Computed values

Compound, Method, Remark, Result
"non-crystalline Ge–Sb–S (21 at.% Ge, 29 at.% Sb and 50 at.% S)", r2SCAN+rVV10, a learned potential made the glass; this method failed its lab check; its conductivities tend to be low, harmonic (Allen-Feldman) thermal conductivity at 600 K 0.174 W m-1 K-1
"non-crystalline Ge–As–Te–S (24 at.% Ge, 30 at.% As, 26 at.% Te and 20 at.% S)", r2SCAN+rVV10, a learned potential made the glass; this method failed its lab check; its conductivities tend to be low, harmonic (Allen-Feldman) thermal conductivity at 100 K 0.138 W m-1 K-1; harmonic (Allen-Feldman) thermal conductivity at 150 K 0.146 W m-1 K-1; harmonic (Allen-Feldman) thermal conductivity at 200 K 0.149 W m-1 K-1; harmonic (Allen-Feldman) thermal conductivity at 250 K 0.151 W m-1 K-1; harmonic (Allen-Feldman) thermal conductivity at 400 K 0.153 W m-1 K-1; harmonic (Allen-Feldman) thermal conductivity at 500 K 0.154 W m-1 K-1
"non-crystalline Al-Ca-O-N (cation ratio Al:Ca = 80:20, N/(N+O) = 0.05)", r2SCAN+rVV10, a learned potential made the glass; this method failed its lab check; its conductivities tend to be low, harmonic (Allen-Feldman) thermal conductivity at 600 K 1.52 W m-1 K-1
non-crystalline SiLaOx (Si:La = 63:37), r2SCAN+rVV10, a learned potential made the glass; this method failed its lab check; its conductivities tend to be low, harmonic (Allen-Feldman) thermal conductivity at 600 K 0.727 W m-1 K-1
amorphous Al54Si46 oxynitride with 49% N, r2SCAN+rVV10, a learned potential made the glass; this method failed its lab check; its conductivities tend to be low, harmonic (Allen-Feldman) thermal conductivity at 100 K 0.502 W m-1 K-1; harmonic (Allen-Feldman) thermal conductivity at 150 K 0.794 W m-1 K-1; harmonic (Allen-Feldman) thermal conductivity at 200 K 1.02 W m-1 K-1; harmonic (Allen-Feldman) thermal conductivity at 250 K 1.18 W m-1 K-1; harmonic (Allen-Feldman) thermal conductivity at 400 K 1.46 W m-1 K-1; harmonic (Allen-Feldman) thermal conductivity at 500 K 1.56 W m-1 K-1
amorphous Al74Sr15Zr11 oxide, r2SCAN+rVV10, a learned potential made the glass; this method failed its lab check; its conductivities tend to be low, harmonic (Allen-Feldman) thermal conductivity at 600 K 1.24 W m-1 K-1
non-crystalline Ge–Se (32 at.% Ge and 68 at.% Se), r2SCAN+rVV10, a learned potential made the glass; this method failed its lab check; its conductivities tend to be low, harmonic (Allen-Feldman) thermal conductivity at 100 K 0.131 W m-1 K-1; harmonic (Allen-Feldman) thermal conductivity at 150 K 0.142 W m-1 K-1; harmonic (Allen-Feldman) thermal conductivity at 200 K 0.147 W m-1 K-1; harmonic (Allen-Feldman) thermal conductivity at 250 K 0.150 W m-1 K-1; harmonic (Allen-Feldman) thermal conductivity at 400 K 0.153 W m-1 K-1; harmonic (Allen-Feldman) thermal conductivity at 500 K 0.154 W m-1 K-1
amorphous Hf83Al17 oxynitride with 5% N, r2SCAN+rVV10, a learned potential made the glass; this method failed its lab check; its conductivities tend to be low, harmonic (Allen-Feldman) thermal conductivity at 100 K 0.400 W m-1 K-1; harmonic (Allen-Feldman) thermal conductivity at 150 K 0.560 W m-1 K-1; harmonic (Allen-Feldman) thermal conductivity at 200 K 0.685 W m-1 K-1; harmonic (Allen-Feldman) thermal conductivity at 250 K 0.779 W m-1 K-1; harmonic (Allen-Feldman) thermal conductivity at 400 K 0.934 W m-1 K-1; harmonic (Allen-Feldman) thermal conductivity at 500 K 0.983 W m-1 K-1
"non-crystalline Ge–Te–Se (5 at.% Ge, 32 at.% Te and 63 at.% Se)", r2SCAN+rVV10, a learned potential made the glass; this method failed its lab check; its conductivities tend to be low, harmonic (Allen-Feldman) thermal conductivity at 600 K 0.136 W m-1 K-1
non-crystalline SiAlOx (Si:Al = 52:48), r2SCAN+rVV10, a learned potential made the glass; this method failed its lab check; its conductivities tend to be low, harmonic (Allen-Feldman) thermal conductivity at 600 K 1.22 W m-1 K-1
amorphous La54Hf46 oxide, r2SCAN+rVV10, a learned potential made the glass; this method failed its lab check; its conductivities tend to be low, harmonic (Allen-Feldman) thermal conductivity at 100 K 0.406 W m-1 K-1; harmonic (Allen-Feldman) thermal conductivity at 150 K 0.537 W m-1 K-1; harmonic (Allen-Feldman) thermal conductivity at 200 K 0.629 W m-1 K-1; harmonic (Allen-Feldman) thermal conductivity at 250 K 0.692 W m-1 K-1; harmonic (Allen-Feldman) thermal conductivity at 400 K 0.786 W m-1 K-1; harmonic (Allen-Feldman) thermal conductivity at 500 K 0.813 W m-1 K-1
"non-crystalline Ge–As–Te–Se (26 at.% Ge, 28 at.% As, 18 at.% Te and 28 at.% Se)", r2SCAN+rVV10, a learned potential made the glass; this method failed its lab check; its conductivities tend to be low, harmonic (Allen-Feldman) thermal conductivity at 100 K 0.133 W m-1 K-1; harmonic (Allen-Feldman) thermal conductivity at 150 K 0.141 W m-1 K-1; harmonic (Allen-Feldman) thermal conductivity at 200 K 0.144 W m-1 K-1; harmonic (Allen-Feldman) thermal conductivity at 250 K 0.145 W m-1 K-1; harmonic (Allen-Feldman) thermal conductivity at 400 K 0.147 W m-1 K-1; harmonic (Allen-Feldman) thermal conductivity at 500 K 0.148 W m-1 K-1
non-crystalline ZrHfAlOx (Zr:Hf:Al = 36:35:29), r2SCAN+rVV10, a learned potential made the glass; this method failed its lab check; its conductivities tend to be low, harmonic (Allen-Feldman) thermal conductivity at 600 K 1.12 W m-1 K-1
"non-crystalline Ge–Se–S (38 at.% Ge, 34 at.% Se and 28 at.% S)", r2SCAN+rVV10, a learned potential made the glass; this method failed its lab check; its conductivities tend to be low, harmonic (Allen-Feldman) thermal conductivity at 600 K 0.186 W m-1 K-1
"non-crystalline Si₀.₃₈B₀.₁₂C₀.₅:H (8 at.% H, density 2.698 g/cm³)", r2SCAN+rVV10, a learned potential made the glass; this method failed its lab check; its conductivities tend to be low, harmonic (Allen-Feldman) thermal conductivity at 600 K 1.67 W m-1 K-1
non-crystalline LaTiZrTaOx (La:Ti:Zr:Ta = 60:25:10:5), r2SCAN+rVV10, a learned potential made the glass; this method failed its lab check; its conductivities tend to be low, harmonic (Allen-Feldman) thermal conductivity at 100 K 0.399 W m-1 K-1; harmonic (Allen-Feldman) thermal conductivity at 150 K 0.537 W m-1 K-1; harmonic (Allen-Feldman) thermal conductivity at 200 K 0.635 W m-1 K-1; harmonic (Allen-Feldman) thermal conductivity at 250 K 0.703 W m-1 K-1; harmonic (Allen-Feldman) thermal conductivity at 400 K 0.809 W m-1 K-1; harmonic (Allen-Feldman) thermal conductivity at 500 K 0.841 W m-1 K-1
"non-crystalline Ge–P–Te–Se (30 at.% Ge, 10 at.% P, 43 at.% Te and 17 at.% Se)", r2SCAN+rVV10, a learned potential made the glass; this method failed its lab check; its conductivities tend to be low, harmonic (Allen-Feldman) thermal conductivity at 100 K 0.127 W m-1 K-1; harmonic (Allen-Feldman) thermal conductivity at 150 K 0.133 W m-1 K-1; harmonic (Allen-Feldman) thermal conductivity at 200 K 0.135 W m-1 K-1; harmonic (Allen-Feldman) thermal conductivity at 250 K 0.136 W m-1 K-1; harmonic (Allen-Feldman) thermal conductivity at 400 K 0.137 W m-1 K-1; harmonic (Allen-Feldman) thermal conductivity at 500 K 0.137 W m-1 K-1
non-crystalline AlHfZrSiOx (Al:Hf:Zr:Si = 47:20:19:14), r2SCAN+rVV10, a learned potential made the glass; this method failed its lab check; its conductivities tend to be low, harmonic (Allen-Feldman) thermal conductivity at 100 K 0.393 W m-1 K-1; harmonic (Allen-Feldman) thermal conductivity at 150 K 0.587 W m-1 K-1; harmonic (Allen-Feldman) thermal conductivity at 200 K 0.736 W m-1 K-1; harmonic (Allen-Feldman) thermal conductivity at 250 K 0.847 W m-1 K-1; harmonic (Allen-Feldman) thermal conductivity at 400 K 1.03 W m-1 K-1; harmonic (Allen-Feldman) thermal conductivity at 500 K 1.09 W m-1 K-1
"non-crystalline aluminum tantalum zirconium oxide (Ta/(Al+Ta+Zr) = 0.14, Zr/(Al+Ta+Zr) = 0.08)", r2SCAN+rVV10, a learned potential made the glass; this method failed its lab check; its conductivities tend to be low, harmonic (Allen-Feldman) thermal conductivity at 600 K 1.43 W m-1 K-1
"non-crystalline Ge–Te–Se (26 at.% Ge, 18 at.% Te and 56 at.% Se)", r2SCAN+rVV10, a learned potential made the glass; this method failed its lab check; its conductivities tend to be low, harmonic (Allen-Feldman) thermal conductivity at 100 K 0.116 W m-1 K-1; harmonic (Allen-Feldman) thermal conductivity at 150 K 0.123 W m-1 K-1; harmonic (Allen-Feldman) thermal conductivity at 200 K 0.126 W m-1 K-1; harmonic (Allen-Feldman) thermal conductivity at 250 K 0.127 W m-1 K-1; harmonic (Allen-Feldman) thermal conductivity at 400 K 0.129 W m-1 K-1; harmonic (Allen-Feldman) thermal conductivity at 500 K 0.129 W m-1 K-1
non-crystalline TiAlOx (Ti:Al = 61:39), r2SCAN+rVV10, a learned potential made the glass; this method failed its lab check; its conductivities tend to be low, harmonic (Allen-Feldman) thermal conductivity at 100 K 0.560 W m-1 K-1; harmonic (Allen-Feldman) thermal conductivity at 150 K 0.860 W m-1 K-1; harmonic (Allen-Feldman) thermal conductivity at 200 K 1.08 W m-1 K-1; harmonic (Allen-Feldman) thermal conductivity at 250 K 1.25 W m-1 K-1; harmonic (Allen-Feldman) thermal conductivity at 400 K 1.52 W m-1 K-1; harmonic (Allen-Feldman) thermal conductivity at 500 K 1.60 W m-1 K-1
non-crystalline ZrPbTiOx (Zr:Pb:Ti = 50:25:25), r2SCAN+rVV10, a learned potential made the glass; this method failed its lab check; its conductivities tend to be low, harmonic (Allen-Feldman) thermal conductivity at 100 K 0.360 W m-1 K-1; harmonic (Allen-Feldman) thermal conductivity at 150 K 0.514 W m-1 K-1; harmonic (Allen-Feldman) thermal conductivity at 200 K 0.627 W m-1 K-1; harmonic (Allen-Feldman) thermal conductivity at 250 K 0.707 W m-1 K-1; harmonic (Allen-Feldman) thermal conductivity at 400 K 0.834 W m-1 K-1; harmonic (Allen-Feldman) thermal conductivity at 500 K 0.873 W m-1 K-1
non-crystalline aluminum titanium oxide (Ti/(Al+Ti) = 0.12), r2SCAN+rVV10, a learned potential made the glass; this method failed its lab check; its conductivities tend to be low, harmonic (Allen-Feldman) thermal conductivity at 100 K 0.567 W m-1 K-1; harmonic (Allen-Feldman) thermal conductivity at 150 K 0.911 W m-1 K-1; harmonic (Allen-Feldman) thermal conductivity at 200 K 1.18 W m-1 K-1; harmonic (Allen-Feldman) thermal conductivity at 250 K 1.38 W m-1 K-1; harmonic (Allen-Feldman) thermal conductivity at 400 K 1.71 W m-1 K-1; harmonic (Allen-Feldman) thermal conductivity at 500 K 1.82 W m-1 K-1
amorphous Si80P20 oxide, r2SCAN+rVV10, a learned potential made the glass; this method failed its lab check; its conductivities tend to be low, harmonic (Allen-Feldman) thermal conductivity at 100 K 0.430 W m-1 K-1; harmonic (Allen-Feldman) thermal conductivity at 150 K 0.596 W m-1 K-1; harmonic (Allen-Feldman) thermal conductivity at 200 K 0.713 W m-1 K-1; harmonic (Allen-Feldman) thermal conductivity at 250 K 0.798 W m-1 K-1; harmonic (Allen-Feldman) thermal conductivity at 400 K 0.952 W m-1 K-1; harmonic (Allen-Feldman) thermal conductivity at 500 K 1.01 W m-1 K-1
non-crystalline InSnGeOx (In:Sn:Ge = 52:36:12), r2SCAN+rVV10, a learned potential made the glass; this method failed its lab check; its conductivities tend to be low, harmonic (Allen-Feldman) thermal conductivity at 100 K 0.424 W m-1 K-1; harmonic (Allen-Feldman) thermal conductivity at 150 K 0.558 W m-1 K-1; harmonic (Allen-Feldman) thermal conductivity at 200 K 0.652 W m-1 K-1; harmonic (Allen-Feldman) thermal conductivity at 250 K 0.718 W m-1 K-1; harmonic (Allen-Feldman) thermal conductivity at 400 K 0.820 W m-1 K-1; harmonic (Allen-Feldman) thermal conductivity at 500 K 0.851 W m-1 K-1
amorphous Si65Y24Al11 oxide, r2SCAN+rVV10, a learned potential made the glass; this method failed its lab check; its conductivities tend to be low, harmonic (Allen-Feldman) thermal conductivity at 100 K 0.411 W m-1 K-1; harmonic (Allen-Feldman) thermal conductivity at 150 K 0.564 W m-1 K-1; harmonic (Allen-Feldman) thermal conductivity at 200 K 0.671 W m-1 K-1; harmonic (Allen-Feldman) thermal conductivity at 250 K 0.747 W m-1 K-1; harmonic (Allen-Feldman) thermal conductivity at 400 K 0.881 W m-1 K-1; harmonic (Allen-Feldman) thermal conductivity at 500 K 0.929 W m-1 K-1
amorphous Ge50S35Te15, r2SCAN+rVV10, a learned potential made the glass; this method failed its lab check; its conductivities tend to be low, harmonic (Allen-Feldman) thermal conductivity at 100 K 0.179 W m-1 K-1; harmonic (Allen-Feldman) thermal conductivity at 150 K 0.196 W m-1 K-1; harmonic (Allen-Feldman) thermal conductivity at 200 K 0.203 W m-1 K-1; harmonic (Allen-Feldman) thermal conductivity at 250 K 0.207 W m-1 K-1; harmonic (Allen-Feldman) thermal conductivity at 400 K 0.211 W m-1 K-1; harmonic (Allen-Feldman) thermal conductivity at 500 K 0.213 W m-1 K-1
amorphous Ge10Sb8Te82, r2SCAN+rVV10, a learned potential made the glass; this method failed its lab check; its conductivities tend to be low, harmonic (Allen-Feldman) thermal conductivity at 100 K 0.130 W m-1 K-1; harmonic (Allen-Feldman) thermal conductivity at 150 K 0.135 W m-1 K-1; harmonic (Allen-Feldman) thermal conductivity at 200 K 0.136 W m-1 K-1; harmonic (Allen-Feldman) thermal conductivity at 250 K 0.137 W m-1 K-1; harmonic (Allen-Feldman) thermal conductivity at 400 K 0.138 W m-1 K-1; harmonic (Allen-Feldman) thermal conductivity at 500 K 0.138 W m-1 K-1
non-crystalline SnInZnAlOx (Sn:In:Zn:Al = 39:22:22:17), r2SCAN+rVV10, a learned potential made the glass; this method failed its lab check; its conductivities tend to be low, harmonic (Allen-Feldman) thermal conductivity at 600 K 0.889 W m-1 K-1
amorphous C71Si29 at 2.052 g/cm³, r2SCAN+rVV10, a learned potential made the glass; this method failed its lab check; its conductivities tend to be low, harmonic (Allen-Feldman) thermal conductivity at 100 K 0.393 W m-1 K-1; harmonic (Allen-Feldman) thermal conductivity at 150 K 0.604 W m-1 K-1; harmonic (Allen-Feldman) thermal conductivity at 200 K 0.758 W m-1 K-1; harmonic (Allen-Feldman) thermal conductivity at 250 K 0.867 W m-1 K-1; harmonic (Allen-Feldman) thermal conductivity at 400 K 1.05 W m-1 K-1; harmonic (Allen-Feldman) thermal conductivity at 500 K 1.11 W m-1 K-1
non-crystalline ZrTiNbTeOx (Zr:Ti:Nb:Te = 64:8:6:22), r2SCAN+rVV10, a learned potential made the glass; this method failed its lab check; its conductivities tend to be low, harmonic (Allen-Feldman) thermal conductivity at 100 K 0.411 W m-1 K-1; harmonic (Allen-Feldman) thermal conductivity at 150 K 0.580 W m-1 K-1; harmonic (Allen-Feldman) thermal conductivity at 200 K 0.702 W m-1 K-1; harmonic (Allen-Feldman) thermal conductivity at 250 K 0.789 W m-1 K-1; harmonic (Allen-Feldman) thermal conductivity at 400 K 0.930 W m-1 K-1; harmonic (Allen-Feldman) thermal conductivity at 500 K 0.973 W m-1 K-1
non-crystalline ZnMgGeOx (Zn:Mg:Ge = 74:15:11), r2SCAN+rVV10, a learned potential made the glass; this method failed its lab check; its conductivities tend to be low, harmonic (Allen-Feldman) thermal conductivity at 600 K 0.835 W m-1 K-1